According to r2SCAN with semicore states, an O atom (bonded to 2 In and 1 Ga at 1.89 to 2.10 Å) in underdense amorphous InGaZnO₄ of density 5.24 g/cm³ (non-defective cell, melt-quench realization 3) (remark: such values missed their lab check; a learned potential made the glass) has an oxygen-17 quadrupolar coupling C_Q of 5.40 MHz.